* K4HgCS (R3m), (0001)-plane biaxial strain: -1%: GGA-PBEsol strain along the (0001) plane normal 0.462 %
* tellurium-I, (0001)-plane biaxial strain: -1%: GGA-PBE strain along the (0001) plane normal 0.614 %
* TaSi2C3 (P3m1), (0001)-plane biaxial strain: +0.5%: GGA-PBEsol strain along the (0001) plane normal -0.232 %
* Fe4GeSi3 (R3), +1% biaxial strain in the (0001) plane: GGA-PBEsol strain along the (0001) plane normal -0.603 %
* Hf3SnSe8 (P-3m1), -0.8% biaxial strain in the (0001) plane: PBE+D3(BJ) strain along the (0001) plane normal 0.623 %
* In6AlP5As2 (R3m), +1.5% biaxial strain in the (0001) plane: GGA-PBEsol strain along the (0001) plane normal -0.870 %
* ordered Hf0.6Ti0.4N (R-3m), (0001)-plane biaxial strain: -0.8%: GGA-PBE strain along the (0001) plane normal 0.625 %
* ordered Al1.5Ga1.5N2As (P3m1), (0001)-plane biaxial strain: +0.8%: GGA-PBEsol strain along the (0001) plane normal -0.499 %
* LaIr3 (R-3m), (0001)-plane biaxial strain: -0.8%: GGA-PBEsol strain along the (0001) plane normal 0.593 %
* Ir3Co7 (P3m1), (0001)-plane biaxial strain: -0.5%: GGA-PBEsol strain along the (0001) plane normal 0.313 %
* ordered GaAs0.25Sb0.75 (R3m), (0001)-plane biaxial strain: +3%: GGA-PBEsol strain along the (0001) plane normal -1.479 %
* VMoS2Se2 (P-6m2), (0001)-plane biaxial strain: +2.4%: PBE+D3(BJ) strain along the (0001) plane normal -0.892 %
* ordered Ge0.75Si0.25 (P3m1), (0001)-plane biaxial strain: -3%: GGA-PBE strain along the (0001) plane normal 0.951 %
* LaPt5 (P6/mmm), (0001)-plane biaxial strain: +3%: GGA-PBEsol strain along the (0001) plane normal -2.052 %
* Co3NiSi4 (R3), (0001)-plane biaxial strain: -1%: GGA-PBEsol strain along the (0001) plane normal 0.799 %
* δ3-molybdenum mononitride, (0001)-plane biaxial strain: +2%: GGA-PBEsol strain along the (0001) plane normal -1.226 %
* CsTlPb2F6 (R3), (0001)-plane biaxial strain: -0.5%: GGA-PBE strain along the (0001) plane normal 0.706 %
* WMo2ReS8 (P-6m2), -1.2% biaxial strain in the (0001) plane: PBE+D3(BJ) strain along the (0001) plane normal 0.687 %
* ordered MoS0.25Se0.25Te1.5 (P3m1), (0001)-plane biaxial strain: -0.8%: r2SCAN+rVV10 strain along the (0001) plane normal 0.398 %
* ordered InP0.5Sb0.5 (P3m1), (0001)-plane biaxial strain: -0.5%: DFT-LDA strain along the (0001) plane normal 0.281 %
* Hf2ZrSSe5 (P3m1), (0001)-plane biaxial strain: +0.8%: PBE+D3(BJ) strain along the (0001) plane normal -0.316 %
* InAlN2 (P3m1), +1% biaxial strain in the (0001) plane: GGA-PBE strain along the (0001) plane normal -0.549 %
* ordered Sn0.125Ge0.125Si0.75 (R3m), (0001)-plane biaxial strain: +2.4%: GGA-PBE strain along the (0001) plane normal -0.993 %
* hexagonal cesium magnesium chloride (P6_3/mmc), (0001)-plane biaxial strain: -4.5%: GGA-PBE strain along the (0001) plane normal 0.839 %